Calculated properties

aqueous conversion of [Ce(C3H2O4)(OH)(H2O)6] (dodecahedral, doublet, ligand bound by 1 carboxyl O) to [Ce(C3H2O4)(OH)(H2O)4] (capped octahedral, doublet, ligand bound by 2 carboxyl O), balanced by liquid water; ligand, in any protonation state: malonate by ωB97M-V/SMD//B3LYP-D4 with no outer waters (remark: not checked against measurements) => standard Gibbs energy difference (products − reactants) at 25 °C -14.1 kJ/mol
aqueous conversion of [Bi(C6H5N3)(H2O)8]³⁺ (tricapped trigonal prismatic, singlet, ligand bound by 1 ring N, protonated at ring N) to [Bi(C6H5N3)(H2O)6]³⁺ (capped trigonal prismatic, singlet, ligand bound by 1 ring N, protonated at ring N), balanced by liquid water; ligand, in any protonation state: benzotriazole by LC-ωPBE-D3(BJ)/SMD//B3LYP-D4 with no outer waters (remark: not checked against measurements) => standard Gibbs energy difference (products − reactants) at 25 °C -5.1 kJ/mol
aqueous conversion of [Sr(H2PO4)(H2O)7]⁺ (square antiprismatic, singlet, ligand bound by 1 phosphoryl O, protonated at phosphoryl O ×2) to [Sr(H2PO4)(H2O)6]⁺ (capped trigonal prismatic, singlet, ligand bound by 1 phosphoryl O, protonated at phosphoryl O ×2), balanced by liquid water; ligand, in any protonation state: phosphate by r²SCAN-D4/SMD//B3LYP-D4 with no outer waters (remark: not checked against measurements) => standard Gibbs energy difference (products − reactants) at 25 °C 5.2 kJ/mol
aqueous conversion of [Ta(NO2)(OH)4(H2O)] (octahedral, singlet, ligand bound by 1 O) to [Ta(NO2)(OH)4(H2O)] (pentagonal bipyramidal, singlet, ligand bound by 2 O), ligand, in any protonation state: nitrite by ωB97M-V/SMD//B3LYP-D4 with 12 explicit outer waters and a learned potential's vibrations (remark: not checked against measurements; unsure by about 10 kJ/mol) => standard Gibbs energy difference (products − reactants) at 25 °C 20.0 kJ/mol
aqueous conversion of [CeF3(H2O)5]⁺ (dodecahedral, singlet) to [CeF3(H2O)6]⁺ (tricapped trigonal prismatic, singlet), balancing H2O in the liquid state by r²SCAN-D4/SMD//B3LYP-D4 with no outer waters (remark: not checked against measurements) => standard Gibbs energy difference (products − reactants) at 25 °C 13.1 kJ/mol
aqueous conversion of [Zn(C3H2O4)2(H2O)]²⁻ (trigonal bipyramidal, singlet, ligand bound by 4 carboxyl O) to [Zn(C3H2O4)2]²⁻ (tetrahedral, singlet, ligand bound by 4 carboxyl O), balanced by liquid water; ligand, in any protonation state: malonate by PBE0-D3(BJ)/SMD//B3LYP-D4 with no outer waters (remark: not checked against measurements) => standard Gibbs energy difference (products − reactants) at 25 °C -6.7 kJ/mol
the aqueous conversion of [CrF3(H2O)]⁻ (square planar, quintet) to [CrF3(H2O)2]⁻ (square pyramidal, quintet), balanced by liquid water by PBE0-D3(BJ)/SMD//B3LYP-D4 with no outer waters (remark: not checked against measurements) => standard Gibbs energy difference (products − reactants) at 25 °C 9.2 kJ/mol
aqueous conversion of [La(H2PO4)(H2O)8]²⁺ (tricapped trigonal prismatic, singlet, ligand bound by 1 phosphoryl O, protonated at phosphoryl O ×2) to [La(H2PO4)(H2O)8]²⁺ (tricapped trigonal prismatic, singlet, ligand bound by 1 phosphoryl OH, protonated at coordinated phosphoryl O and phosphoryl O), ligand, in any protonation state: phosphate by PBE0-D3(BJ)/SMD//B3LYP-D4 with no outer waters (remark: not checked against measurements) => standard Gibbs energy difference (products − reactants) at 25 °C 13.0 kJ/mol
aqueous [CdCl2(H2O)4] (oct, singlet) → [CdCl2(H2O)3] (TBP, singlet) conversion, balancing H2O in the liquid state by ωB97M-V/SMD//B3LYP-D4 with 12 explicit outer waters and a learned potential's vibrations (remark: not checked against measurements; unsure by about 10 kJ/mol) => standard Gibbs energy difference (products − reactants) at 25 °C 8.0 kJ/mol
aqueous conversion of [Mg(C2H4O7P2)(H2O)4]²⁻ (octahedral, singlet, ligand bound by 2 phosphoryl O, protonated at alcohol O) to [Mg(C2H4O7P2)(H2O)3]²⁻ (square pyramidal, singlet, ligand bound by 2 phosphoryl O, protonated at alcohol O), balanced by liquid water; ligand, in any protonation state: 1-hydroxyethane-1,1-diphosphonate by LC-ωPBE-D3(BJ)/SMD//B3LYP-D4 with no outer waters (remark: not checked against measurements) => standard Gibbs energy difference (products − reactants) at 25 °C 7.1 kJ/mol
aqueous conversion of [Sb(NH2OH)(OH)3] (seesaw, singlet, ligand bound by 1 amine N, protonated at O on N) to [Sb(NH2O)(OH)2] (trigonal pyramidal, singlet, ligand bound by 1 O on N), balanced by liquid water; ligand, in any protonation state: hydroxylamine by ωB97M-V/SMD//B3LYP-D4 with no outer waters (remark: not checked against measurements) => standard Gibbs energy difference (products − reactants) at 25 °C 0.2 kJ/mol
aqueous conversion of [TeO2F2(OH)2]²⁻ (octahedral, singlet) to [TeO3F2]²⁻ (trigonal bipyramidal, singlet), balancing H2O in the liquid state by PBE0-D3(BJ)/SMD//B3LYP-D4 with no outer waters (remark: not checked against measurements) => standard Gibbs energy difference (products − reactants) at 25 °C -3.0 kJ/mol
aqueous conversion of [Ga(CH3N5)2(OH)2(H2O)2]⁺ (octahedral, singlet, ligand bound by 2 ring N, protonated at ring N ×2) to [Ga(CH3N5)2(OH)2(H2O)]⁺ (trigonal bipyramidal, singlet, ligand bound by 2 ring N, protonated at ring N ×2), balanced by liquid water; ligand, in any protonation state: 5-aminotetrazolate by r²SCAN-D4/SMD//B3LYP-D4 with no outer waters (remark: not checked against measurements) => standard Gibbs energy difference (products − reactants) at 25 °C 1.1 kJ/mol
aqueous conversion of [Hg(C2H8N2)(H2O)3]²⁺ (distorted square pyramidal, singlet, ligand bound by 2 amine N) to [Hg(C2H9N2)(OH)]²⁺ (linear, singlet, ligand bound by 1 amine N, protonated at amine N), balanced by liquid water; ligand, in any protonation state: ethylenediamine by PBE0-D3(BJ)/SMD//B3LYP-D4 with no outer waters (remark: not checked against measurements) => standard Gibbs energy difference (products − reactants) at 25 °C -23.3 kJ/mol
aqueous conversion of [In(NH2OH)2(H2O)4]³⁺ (octahedral, singlet, ligand bound by 2 O on N, protonated at amine N ×2) to [In(NH2OH)2(H2O)5]³⁺ (capped octahedral, singlet, ligand bound by 2 O on N, protonated at amine N ×2), balanced by liquid water; ligand, in any protonation state: hydroxylamine by r²SCAN-D4/SMD//B3LYP-D4 with no outer waters (remark: not checked against measurements) => standard Gibbs energy difference (products − reactants) at 25 °C 11.7 kJ/mol
aqueous conversion of [WO2(C3H2O4)(OH)(H2O)]⁻ (distorted octahedral, singlet, ligand bound by 2 carboxyl O) to [WO2(C3H3O4)(OH)2(H2O)]⁻ (octahedral, singlet, ligand bound by 1 carboxyl O, protonated at carboxyl O), balanced by liquid water; ligand, in any protonation state: malonate by r²SCAN-D4/SMD//B3LYP-D4 with no outer waters (remark: not checked against measurements) => standard Gibbs energy difference (products − reactants) at 25 °C 7.9 kJ/mol
aqueous conversion of [Co(NH3)(H2O)5]²⁺ (octahedral, quartet) to [Co(NH3)(H2O)4]²⁺ (trigonal bipyramidal, quartet), balancing H2O in the liquid state by ωB97M-V/SMD//B3LYP-D4 with no outer waters (remark: not checked against measurements) => standard Gibbs energy difference (products − reactants) at 25 °C 18.9 kJ/mol
aqueous conversion of [Pb(C2O4)(H2O)2] (distorted seesaw, singlet, ligand bound by 2 carboxyl O) to [Pb(C2O4)(H2O)3] (square pyramidal, singlet, ligand bound by 2 carboxyl O), balanced by liquid water; ligand, in any protonation state: oxalate by r²SCAN-D4/SMD//B3LYP-D4 with no outer waters (remark: not checked against measurements) => standard Gibbs energy difference (products − reactants) at 25 °C 3.1 kJ/mol
aqueous conversion of [Ru(C3H6NO2)(H2O)4]²⁺ (octahedral, doublet, ligand bound by 1 amine N and 1 carboxyl O) to [Ru(C3H7NO2)(OH)(H2O)3]²⁺ (octahedral, doublet, ligand bound by 1 amine N and 1 carboxyl O, protonated at carboxyl O), balanced by liquid water; ligand, in any protonation state: β-alaninate by r²SCAN-D4/SMD//B3LYP-D4 with no outer waters (remark: not checked against measurements) => standard Gibbs energy difference (products − reactants) at 25 °C 2.6 kJ/mol
aqueous conversion of [ScF(H2O)5]²⁺ (octahedral, singlet) to [ScF(H2O)6]²⁺ (pentagonal bipyramidal, singlet), balancing H2O in the liquid state by r²SCAN-D4/SMD//B3LYP-D4 with no outer waters (remark: not checked against measurements) => standard Gibbs energy difference (products − reactants) at 25 °C 7.0 kJ/mol
aqueous conversion of [Si(C3H2O4)(C3H3O4)(OH)(H2O)2] (octahedral, singlet, ligand bound by 3 carboxyl O, protonated at carboxyl O) to [Si(C3H3O4)2(OH)2] (tetrahedral, singlet, ligand bound by 2 carboxyl O, protonated at carboxyl O ×2), balanced by liquid water; ligand, in any protonation state: malonate by PBE0-D3(BJ)/SMD//B3LYP-D4 with no outer waters (remark: not checked against measurements) => standard Gibbs energy difference (products − reactants) at 25 °C -15.6 kJ/mol
aqueous conversion of [TiO(H2PO4)(H2O)4]⁺ (distorted octahedral, singlet, ligand bound by 1 phosphoryl O, protonated at phosphoryl O ×2) to [TiO(H2PO4)(H2O)3]⁺ (square pyramidal, singlet, ligand bound by 1 phosphoryl O, protonated at phosphoryl O ×2), balanced by liquid water; ligand, in any protonation state: phosphate by ωB97M-V/SMD//B3LYP-D4 with no outer waters (remark: not checked against measurements) => standard Gibbs energy difference (products − reactants) at 25 °C 7.4 kJ/mol
aqueous conversion of [Ti(OH)3(H2O)3]⁺ (distorted octahedral, singlet) to [Ti(OH)3(H2O)2]⁺ (trigonal bipyramidal, singlet), balancing H2O in the liquid state by r²SCAN-D4/SMD//B3LYP-D4 with no outer waters (remark: not checked against measurements) => standard Gibbs energy difference (products − reactants) at 25 °C 18.0 kJ/mol
aqueous conversion of [Nb(C4H4O6)(OH)3(H2O)] (distorted octahedral, singlet, ligand bound by 1 alcohol O and 1 carboxyl O, protonated at alcohol O and carboxyl O) to [NbO(C4H5O6)(OH)2(H2O)] (octahedral, singlet, ligand bound by 1 alcohol O and 1 carboxyl O, protonated at alcohol O and carboxyl O ×2), balanced by liquid water; ligand, in any protonation state: L-tartrate by LC-ωPBE-D3(BJ)/SMD//B3LYP-D4 with no outer waters (remark: not checked against measurements) => standard Gibbs energy difference (products − reactants) at 25 °C 15.8 kJ/mol